Computed values

- (100) tetragonal Ca₄PbTe₅ surface (I4/mmm), 9.0 Å thick film: LDA (remark: doubtful: it includes the strain energy of another functional's geometry) E_surf 0.7 J m-2
- (010) monoclinic ordered In₁.₅Al₀.₅NAs surface (Cm), 5.5 Å thick film: r²SCAN E_surf 0.6 J m-2
- (010) monoclinic KNaZnO₂ surface (C2/c), 9.6 Å thick film: PBEsol E_surf 0.7 J m-2
- (112̄0) hexagonal NaIBr₂ surface (P6₃/mmc), 9.2 Å thick film: PET-OMat-S (machine-learned potential) E_surf 0.1 J m-2
- (010) monoclinic MgCd₂Te₃ surface (Cc), 13.7 Å thick film: r2SCAN+SOC (remark: doubtful: it includes the strain energy of another functional's geometry) E_surf 0.3 J m-2
- (100) tetragonal PbSe₂ surface (I4/mcm), 6.4 Å thick film: r²SCAN E_surf 0.4 J m-2
- (100) tetragonal LaRuIrB₂ surface (I4̄m2), 3.9 Å thick film: HSE06 (remark: doubtful: it includes the strain energy of another functional's geometry) E_surf 2.2 J m-2
- (110) orthorhombic K₂LiInAs₂ surface (Cmce), 4.9 Å thick film: PBEsol+D3(BJ) (remark: doubtful: it includes the strain energy of another functional's geometry) E_surf 0.8 J m-2
- (101̄0) alpha-UO₃ surface (P3̄m1), 16.3 Å thick film: MACE-MPA-0+D3(BJ) (machine-learned potential) E_surf 0.7 J m-2
- (101) tetragonal W₅Mo surface (P4/mmm), 12.0 Å thick film: HSE06 (remark: doubtful: it includes the strain energy of another functional's geometry) E_surf 4.2 J m-2
- (001) monoclinic K₂VBr₆ surface (C2/m), 11.8 Å thick film: r²SCAN E_surf 0.1 J m-2
- (110) full-Heusler TiPd₂Sn surface, 6.8 Å thick film: r2SCAN+D3(BJ) E_surf 1.7 J m-2